First-principles data

La4Mg3Al (Im-3m) | r2SCAN meta-GGA | density: 4.49 g/cm³ | energy above competing phases: 22 meV/atom | cohesive energy: 3.25 eV/atom | states at Fermi level: 1.01 per eV per atom
Cd(OH)2 (Cmc21) | r2SCAN+rVV10 | density: 5.11 g/cm³ | energy above competing phases: 25 meV/atom | cohesive energy: 3.50 eV/atom [expt.: Cd(OH)2 (trigonal, P-3m1): density 4790 kg/m³ (288 K)]
Rb7Pt6Sb4 (R-3m) | r2SCAN+rVV10 | density: 7.46 g/cm³ | cohesive energy: 3.56 eV/atom | states at Fermi level: 0.42 per eV per atom
Cs2SrOsO6 (Fm-3m) | DFT (PBE) | density: 6.11 g/cm³ | cohesive energy: 4.71 eV/atom
PdTlPb6 (I4/m) | r2SCAN meta-GGA | density: 11.10 g/cm³ | cohesive energy: 2.95 eV/atom | states at Fermi level: 0.47 per eV per atom
YCuTe2 (Pnma) | r2SCAN meta-GGA | density: 5.95 g/cm³ | cohesive energy: 4.19 eV/atom
spinel nickel ferrite (Fd-3m) | r2SCAN meta-GGA | density: 5.26 g/cm³ | energy above competing phases: 167 meV/atom | cohesive energy: 5.03 eV/atom [expt.: density 5.38 g/cm³ (spinel, X-ray density)]
L10 iron palladium (P4/mmm) | DFT (PBE) | density: 9.72 g/cm³ | energy above competing phases: 14 meV/atom | cohesive energy: 4.37 eV/atom | states at Fermi level: 0.67 per eV per atom
ZrTiAl4 (F-43m) | r2SCAN meta-GGA | density: 4.08 g/cm³ | energy above competing phases: 52 meV/atom | cohesive energy: 4.61 eV/atom | states at Fermi level: 0.20 per eV per atom
BeFe2(SO4)F4 (Amm2) | r2SCAN+U | density: 3.50 g/cm³ | energy above competing phases: 11 meV/atom
CuMnF6 (P-1) | DFT (PBE) | density: 3.87 g/cm³ | energy above competing phases: -38 meV/atom | cohesive energy: 3.82 eV/atom | states at Fermi level: 0.20 per eV per atom
Mg2FeH6 (magnesium iron hydride) (Fm-3m) | DFT (PBE) | density: 2.79 g/cm³ | energy above competing phases: -118 meV/atom | cohesive energy: 2.69 eV/atom [expt.: density 2.72 g/cm³]